Relaxed structures from a DFT study of TaCl5 adsorbed on Si-terminated TaSi2(10-12) precovered with 11.8 Si per nm²

They can include metastable forms and reference structures, such as a clean host or a free molecule. Learned potentials proposed many of the starting structures, and made any amorphous part.

A slab (Cl5Si78Ta28), relaxed in rev-vdW-DF2 with the first 45 atoms held:
111
Lattice="14.3049 0 0 -4.6427 10.6756 0 0 0 27.5" pbc="T T F"
Si 10.787 1.638 6
Si 6.519 2.264 6.038
Si -0.298 5.197 6
Si 9.74 5.822 6.038
Si 2.923 8.755 6
Si -1.344 9.381 6.038
Si 13.721 0.529 6.488
Si 2.636 4.087 6.488
Si 5.857 7.646 6.488
Ta 8.317 0.564 6.88
Si 4.068 1.101 6.86
Ta 11.538 4.123 6.88
Si 7.289 4.66 6.86
Ta 0.454 7.681 6.88
Si 10.509 8.218 6.86
Ta 0.257 3.004 7.31
Ta 3.478 6.563 7.31
Ta 6.698 10.121 7.31
Ta 1.67 0.107 7.74
Ta 4.891 3.665 7.74
Ta 8.112 7.224 7.74
Si 9.069 3.049 7.759
Si -2.015 6.607 7.759
Si 1.205 10.166 7.759
Si 12.182 1.921 8.132
Si 1.098 5.48 8.132
Si 4.319 9.038 8.132
Si 6.761 2.045 8.581
Si 2.493 2.671 8.62
Si 9.981 5.604 8.581
Si 5.714 6.229 8.62
Si -1.103 9.162 8.581
Si 8.935 9.788 8.62
Si 9.695 0.936 9.069
Si -1.389 4.494 9.069
Si 1.831 8.053 9.069
Si 0.042 1.508 9.442
Si 3.263 5.067 9.442
Si 6.483 8.625 9.442
Ta 4.291 0.971 9.461
Ta 7.512 4.53 9.461
Ta 10.733 8.088 9.461
Ta 10.536 3.411 9.891
Ta -0.548 6.97 9.891
Ta 2.672 10.528 9.891
Si 5.052 3.468 10.303
Ta 0.858 4.079 10.348
Si 8.243 7.004 10.287
Ta 4.08 7.634 10.329
Si -2.836 10.555 10.28
Ta 11.935 0.519 10.358
Si 8.182 2.296 10.718
Si 11.386 5.869 10.671
Si 0.304 9.41 10.697
Si 2.756 2.486 11.143
Si 5.971 6.019 11.136
Si 9.187 9.6 11.134
Si 12.788 3.103 11.2
Si 4.902 10.143 11.183
Si 1.69 6.634 11.286
Si 5.688 1.354 11.626
Si 8.889 4.883 11.639
Si -2.15 8.414 11.671
Ta 3.557 4.945 12.027
Ta 0.314 1.402 12.051
Si 10.361 1.932 12.144
Si -0.746 5.494 12.108
Ta 6.77 8.492 12.097
Si 2.474 9.007 12.103
Ta 3.229 0.24 12.345
Ta 9.715 7.374 12.339
Ta 6.514 3.805 12.411
Ta 11.099 4.489 12.842
Ta 7.85 0.887 12.938
Si 4.278 7.367 12.94
Si 12.113 0.289 13.021
Si 1.227 3.879 12.96
Ta 0.071 8.033 12.978
Si -3.697 9.727 13.244
Si 4.208 2.643 13.256
Si 7.408 6.181 13.296
Si 0.879 10.447 13.528
Si 12.843 2.626 13.654
Si 8.933 3.256 13.684
Si -2.487 6.846 13.741
Si 5.273 10.171 13.662
Si 1.856 1.678 14.182
Si 5.159 5.19 14.238
Si 8.476 8.692 14.349
Si 0.218 5.678 14.409
Si 2.409 8.05 14.442
Si 2.581 5.662 14.579
Si 6.011 7.671 14.723
Si -1.426 9.874 14.698
Si 13.902 0.489 14.799
Si 9.343 6.341 14.752
Si 6.906 3.05 14.885
Si -1.751 4.385 15.154
Si 6.775 0.778 15.431
Si -1.122 7.669 15.427
Si 3.539 2.727 15.55
Si 3.791 9.757 15.538
Si 10.146 4.259 15.598
Si 4.503 0.606 16.059
Si 3.996 4.916 16.385
Cl 1.37 7.698 17.591
Cl -3.095 8.383 17.965
Ta -0.892 7.708 18.147
Cl -0.392 10.523 18.079
Cl -1.189 5.472 18.312
Cl -0.614 8.226 20.387

A slab (Cl5Si78Ta28), relaxed in rev-vdW-DF2 with the first 45 atoms held:
111
Lattice="14.3049 0 0 -4.6427 10.6756 0 0 0 27.5" pbc="T T F"
Si 10.787 1.638 6
Si 6.519 2.264 6.038
Si -0.298 5.197 6
Si 9.74 5.822 6.038
Si 2.923 8.755 6
Si -1.344 9.381 6.038
Si 13.721 0.529 6.488
Si 2.636 4.087 6.488
Si 5.857 7.646 6.488
Ta 8.317 0.564 6.88
Si 4.068 1.101 6.86
Ta 11.538 4.123 6.88
Si 7.289 4.66 6.86
Ta 0.454 7.681 6.88
Si 10.509 8.218 6.86
Ta 0.257 3.004 7.31
Ta 3.478 6.563 7.31
Ta 6.698 10.121 7.31
Ta 1.67 0.107 7.74
Ta 4.891 3.665 7.74
Ta 8.112 7.224 7.74
Si 9.069 3.049 7.759
Si -2.015 6.607 7.759
Si 1.205 10.166 7.759
Si 12.182 1.921 8.132
Si 1.098 5.48 8.132
Si 4.319 9.038 8.132
Si 6.761 2.045 8.581
Si 2.493 2.671 8.62
Si 9.981 5.604 8.581
Si 5.714 6.229 8.62
Si -1.103 9.162 8.581
Si 8.935 9.788 8.62
Si 9.695 0.936 9.069
Si -1.389 4.494 9.069
Si 1.831 8.053 9.069
Si 0.042 1.508 9.442
Si 3.263 5.067 9.442
Si 6.483 8.625 9.442
Ta 4.291 0.971 9.461
Ta 7.512 4.53 9.461
Ta 10.733 8.088 9.461
Ta 10.536 3.411 9.891
Ta -0.548 6.97 9.891
Ta 2.672 10.528 9.891
Si 5.049 3.464 10.305
Si 8.243 7.005 10.284
Ta 4.08 7.639 10.333
Si -2.828 10.558 10.284
Ta 11.938 0.52 10.354
Ta 0.862 4.087 10.358
Si 8.188 2.294 10.715
Si 11.393 5.867 10.666
Si 0.303 9.411 10.702
Si 5.968 6.022 11.133
Si 9.188 9.604 11.139
Si 2.75 2.48 11.156
Si 12.788 3.103 11.194
Si 4.903 10.148 11.175
Si 1.689 6.649 11.293
Si 8.895 4.883 11.636
Si 5.672 1.345 11.651
Si -2.153 8.417 11.658
Ta 3.55 4.952 12.034
Ta 0.319 1.4 12.055
Si -0.738 5.497 12.134
Ta 6.766 8.496 12.093
Si 2.45 9.024 12.106
Si 10.368 1.937 12.151
Ta 9.722 7.373 12.324
Ta 3.224 0.22 12.36
Ta 6.526 3.801 12.409
Ta 11.105 4.5 12.836
Ta 7.855 0.892 12.922
Si 4.276 7.391 12.941
Si 12.132 0.292 13.017
Si 1.198 3.888 12.99
Ta 0.055 8.045 12.952
Si 4.202 2.648 13.236
Si -3.679 9.723 13.244
Si 7.413 6.185 13.288
Si 12.868 2.648 13.648
Si 5.284 10.198 13.646
Si 0.868 10.46 13.643
Si 8.941 3.263 13.687
Si -2.446 6.873 13.701
Si 1.913 1.674 14.188
Si 5.181 5.241 14.195
Si 8.478 8.685 14.343
Si 2.381 8.02 14.44
Si 0.152 5.809 14.492
Si 2.508 5.63 14.58
Si 9.357 6.342 14.726
Si 6.025 7.669 14.738
Si 13.908 0.484 14.782
Si 6.867 2.954 14.82
Si -1.254 9.792 14.767
Si -1.765 4.386 15.158
Si 6.809 0.739 15.456
Si 3.707 2.497 15.547
Si 3.807 9.743 15.473
Si 10.13 4.272 15.591
Si -1.259 7.584 15.586
Si 3.966 4.736 16.201
Si 4.632 0.439 16.394
Cl 6.814 5.971 17.528
Cl 3.982 7.586 18.076
Cl 5.517 3.231 18.744
Ta 4.813 5.475 18.703
Cl 2.654 4.798 19.258
Cl 5.585 6.059 20.792

A slab (Cl5Si78Ta28), relaxed in rev-vdW-DF2 with the first 45 atoms held:
111
Lattice="14.3049 0 0 -4.6427 10.6756 0 0 0 27.5" pbc="T T F"
Si 10.787 1.638 6
Si 6.519 2.264 6.038
Si -0.298 5.197 6
Si 9.74 5.822 6.038
Si 2.923 8.755 6
Si -1.344 9.381 6.038
Si 13.721 0.529 6.488
Si 2.636 4.087 6.488
Si 5.857 7.646 6.488
Ta 8.317 0.564 6.88
Si 4.068 1.101 6.86
Ta 11.538 4.123 6.88
Si 7.289 4.66 6.86
Ta 0.454 7.681 6.88
Si 10.509 8.218 6.86
Ta 0.257 3.004 7.31
Ta 3.478 6.563 7.31
Ta 6.698 10.121 7.31
Ta 1.67 0.107 7.74
Ta 4.891 3.665 7.74
Ta 8.112 7.224 7.74
Si 9.069 3.049 7.759
Si -2.015 6.607 7.759
Si 1.205 10.166 7.759
Si 12.182 1.921 8.132
Si 1.098 5.48 8.132
Si 4.319 9.038 8.132
Si 6.761 2.045 8.581
Si 2.493 2.671 8.62
Si 9.981 5.604 8.581
Si 5.714 6.229 8.62
Si -1.103 9.162 8.581
Si 8.935 9.788 8.62
Si 9.695 0.936 9.069
Si -1.389 4.494 9.069
Si 1.831 8.053 9.069
Si 0.042 1.508 9.442
Si 3.263 5.067 9.442
Si 6.483 8.625 9.442
Ta 4.291 0.971 9.461
Ta 7.512 4.53 9.461
Ta 10.733 8.088 9.461
Ta 10.536 3.411 9.891
Ta -0.548 6.97 9.891
Ta 2.672 10.528 9.891
Ta 11.938 0.521 10.348
Si 5.047 3.463 10.301
Si 8.246 7.016 10.292
Ta 4.08 7.636 10.331
Si -2.827 10.557 10.282
Ta 0.859 4.089 10.365
Si 8.181 2.285 10.699
Si 11.397 5.861 10.692
Si 0.305 9.412 10.697
Si 2.759 2.488 11.146
Si 5.977 6.022 11.125
Si 9.198 9.608 11.137
Si 12.789 3.093 11.208
Si 4.897 10.144 11.168
Si 1.689 6.651 11.286
Si 5.67 1.343 11.644
Si 8.908 4.9 11.635
Si -2.164 8.424 11.65
Ta 0.341 1.402 12.044
Ta 3.567 4.963 12.013
Si 10.361 1.914 12.139
Si -0.726 5.497 12.145
Ta 6.758 8.501 12.088
Si 2.447 9.02 12.092
Ta 3.222 0.237 12.361
Ta 6.519 3.807 12.399
Ta 9.699 7.39 12.371
Ta 7.842 0.877 12.914
Ta 11.099 4.476 12.916
Si 4.274 7.394 12.935
Si 12.108 0.292 12.986
Si 1.251 3.915 12.995
Ta 0.035 8.054 12.953
Si 4.207 2.658 13.23
Si -3.672 9.752 13.25
Si 7.397 6.194 13.286
Si 8.859 3.228 13.58
Si 5.27 10.199 13.636
Si 0.853 10.46 13.641
Si 12.916 2.605 13.654
Si -2.48 6.931 13.736
Si 1.958 1.732 14.197
Si 5.159 5.213 14.216
Si 8.417 8.833 14.292
Si 2.362 7.962 14.408
Si 0.281 5.941 14.53
Si 2.595 5.537 14.62
Si 6.018 7.681 14.723
Si 13.928 0.58 14.77
Si 6.857 2.977 14.83
Si 9.202 6.553 14.85
Si -1.291 9.844 14.781
Si -1.575 4.56 14.929
Si 6.805 0.74 15.441
Si 9.899 4.389 15.381
Si 3.776 9.709 15.45
Si 3.751 2.612 15.564
Si -1.251 7.648 15.59
Si 4.623 0.505 16.369
Cl 10.679 1.429 16.438
Si 4.05 4.842 16.371
Cl -1.638 4.142 17.081
Ta 10.17 3.258 17.798
Cl 8.102 2.484 18.35
Cl 9.769 5.434 18.472
Cl 11.485 2.621 19.578

A slab (Cl5Si78Ta28), relaxed in rev-vdW-DF2 with the first 45 atoms held:
111
Lattice="14.3049 0 0 -4.6427 10.6756 0 0 0 27.5" pbc="T T F"
Si 10.787 1.638 6
Si 6.519 2.264 6.038
Si -0.298 5.197 6
Si 9.74 5.822 6.038
Si 2.923 8.755 6
Si -1.344 9.381 6.038
Si 13.721 0.529 6.488
Si 2.636 4.087 6.488
Si 5.857 7.646 6.488
Ta 8.317 0.564 6.88
Si 4.068 1.101 6.86
Ta 11.538 4.123 6.88
Si 7.289 4.66 6.86
Ta 0.454 7.681 6.88
Si 10.509 8.218 6.86
Ta 0.257 3.004 7.31
Ta 3.478 6.563 7.31
Ta 6.698 10.121 7.31
Ta 1.67 0.107 7.74
Ta 4.891 3.665 7.74
Ta 8.112 7.224 7.74
Si 9.069 3.049 7.759
Si -2.015 6.607 7.759
Si 1.205 10.166 7.759
Si 12.182 1.921 8.132
Si 1.098 5.48 8.132
Si 4.319 9.038 8.132
Si 6.761 2.045 8.581
Si 2.493 2.671 8.62
Si 9.981 5.604 8.581
Si 5.714 6.229 8.62
Si -1.103 9.162 8.581
Si 8.935 9.788 8.62
Si 9.695 0.936 9.069
Si -1.389 4.494 9.069
Si 1.831 8.053 9.069
Si 0.042 1.508 9.442
Si 3.263 5.067 9.442
Si 6.483 8.625 9.442
Ta 4.291 0.971 9.461
Ta 7.512 4.53 9.461
Ta 10.733 8.088 9.461
Ta 10.536 3.411 9.891
Ta -0.548 6.97 9.891
Ta 2.672 10.528 9.891
Si 5.048 3.467 10.304
Si 8.243 7.005 10.286
Ta 4.083 7.636 10.333
Si -2.828 10.561 10.285
Ta 11.937 0.521 10.356
Ta 0.861 4.087 10.356
Si 8.182 2.296 10.719
Si 11.393 5.869 10.667
Si 0.304 9.413 10.698
Si 5.97 6.02 11.137
Si 9.188 9.606 11.143
Si 2.749 2.483 11.159
Si 12.787 3.103 11.196
Si 4.905 10.148 11.185
Si 1.689 6.646 11.286
Si 5.671 1.352 11.645
Si 8.891 4.885 11.638
Si -2.158 8.424 11.655
Ta 3.552 4.949 12.02
Ta 0.32 1.405 12.052
Si 10.37 1.939 12.148
Si -0.733 5.5 12.14
Ta 6.77 8.497 12.097
Si 2.464 9.013 12.1
Ta 9.721 7.374 12.331
Ta 3.224 0.23 12.365
Ta 6.517 3.806 12.412
Ta 11.103 4.505 12.838
Ta 7.85 0.885 12.931
Si 4.267 7.369 12.948
Ta 0.051 8.045 12.944
Si 12.119 0.294 13.025
Si 1.207 3.906 12.987
Si 4.2 2.649 13.246
Si 7.4 6.182 13.296
Si -3.679 9.73 13.251
Si 12.873 2.659 13.65
Si 0.886 10.437 13.583
Si 8.945 3.261 13.68
Si -2.435 6.882 13.703
Si 5.271 10.172 13.666
Si 1.893 1.693 14.192
Si 5.142 5.193 14.238
Si 8.486 8.694 14.346
Si 2.362 7.989 14.429
Si 0.189 5.851 14.508
Si 2.555 5.581 14.619
Si 9.357 6.331 14.725
Si 6.017 7.669 14.728
Si 13.903 0.5 14.779
Si 6.904 2.987 14.844
Si -1.249 9.813 14.766
Si -1.744 4.419 15.147
Si 6.791 0.755 15.435
Si 3.755 9.72 15.501
Si 3.64 2.639 15.558
Si 10.156 4.264 15.589
Si -1.245 7.594 15.594
Si 4.581 0.555 16.297
Si 3.991 4.857 16.382
Cl 1.174 8.609 17.783
Cl -1.971 9.486 18.41
Cl 6.82 0.877 18.898
Ta 0.123 10.422 18.932
Cl 3.708 1.774 19.355
Cl 0.294 9.507 21.034

A slab (Cl5Si78Ta28), relaxed in rev-vdW-DF2 with the first 45 atoms held:
111
Lattice="14.3049 0 0 -4.6427 10.6756 0 0 0 27.5" pbc="T T F"
Si 10.787 1.638 6
Si 6.519 2.264 6.038
Si -0.298 5.197 6
Si 9.74 5.822 6.038
Si 2.923 8.755 6
Si -1.344 9.381 6.038
Si 13.721 0.529 6.488
Si 2.636 4.087 6.488
Si 5.857 7.646 6.488
Ta 8.317 0.564 6.88
Si 4.068 1.101 6.86
Ta 11.538 4.123 6.88
Si 7.289 4.66 6.86
Ta 0.454 7.681 6.88
Si 10.509 8.218 6.86
Ta 0.257 3.004 7.31
Ta 3.478 6.563 7.31
Ta 6.698 10.121 7.31
Ta 1.67 0.107 7.74
Ta 4.891 3.665 7.74
Ta 8.112 7.224 7.74
Si 9.069 3.049 7.759
Si -2.015 6.607 7.759
Si 1.205 10.166 7.759
Si 12.182 1.921 8.132
Si 1.098 5.48 8.132
Si 4.319 9.038 8.132
Si 6.761 2.045 8.581
Si 2.493 2.671 8.62
Si 9.981 5.604 8.581
Si 5.714 6.229 8.62
Si -1.103 9.162 8.581
Si 8.935 9.788 8.62
Si 9.695 0.936 9.069
Si -1.389 4.494 9.069
Si 1.831 8.053 9.069
Si 0.042 1.508 9.442
Si 3.263 5.067 9.442
Si 6.483 8.625 9.442
Ta 4.291 0.971 9.461
Ta 7.512 4.53 9.461
Ta 10.733 8.088 9.461
Ta 10.536 3.411 9.891
Ta -0.548 6.97 9.891
Ta 2.672 10.528 9.891
Ta 11.937 0.518 10.341
Si 5.052 3.466 10.308
Si 8.243 7.008 10.289
Ta 4.08 7.634 10.335
Si -2.824 10.557 10.284
Ta 0.862 4.089 10.357
Si 8.18 2.29 10.71
Si 11.393 5.869 10.668
Si 0.302 9.409 10.707
Si 5.975 6.019 11.136
Si 9.191 9.609 11.133
Si 2.755 2.485 11.154
Si 12.794 3.1 11.196
Si 4.898 10.146 11.179
Si 1.684 6.649 11.295
Si 8.889 4.896 11.646
Si 5.67 1.348 11.666
Si -2.164 8.413 11.67
Ta 0.333 1.408 12.04
Ta 3.555 4.96 12.015
Si 10.37 1.923 12.139
Si -0.741 5.497 12.147
Ta 6.761 8.5 12.094
Si 2.448 9.024 12.105
Ta 9.706 7.39 12.346
Ta 3.224 0.228 12.363
Ta 6.513 3.806 12.421
Ta 11.104 4.491 12.823
Ta 7.859 0.888 12.919
Si 4.271 7.386 12.95
Si 12.121 0.299 12.982
Si 1.224 3.905 12.988
Ta 0.046 8.05 12.958
Si 4.193 2.653 13.232
Si -3.683 9.756 13.236
Si 7.402 6.191 13.297
Si 12.869 2.636 13.641
Si 8.933 3.251 13.629
Si -2.488 6.862 13.748
Si 5.282 10.2 13.652
Si 0.869 10.464 13.657
Si 1.929 1.709 14.196
Si 5.137 5.19 14.245
Si 8.452 8.807 14.305
Si 2.357 7.974 14.421
Si 0.149 5.811 14.535
Si 2.529 5.561 14.611
Si 6.024 7.689 14.726
Si 13.911 0.566 14.77
Si 9.266 6.517 14.813
Si -1.258 9.803 14.771
Si 6.986 3.024 14.892
Si -1.732 4.383 15.166
Si 6.828 0.78 15.449
Si 10.101 4.401 15.425
Si 3.77 9.72 15.456
Si 3.702 2.612 15.555
Si -1.258 7.607 15.595
Si 4.632 0.512 16.328
Cl 10.991 1.503 16.303
Si 3.973 4.844 16.37
Cl -0.525 3.176 17.537
Ta 11.333 3.45 17.653
Cl 11.546 5.699 18.184
Cl 9.009 3.478 18.253
Cl 11.599 2.312 19.66
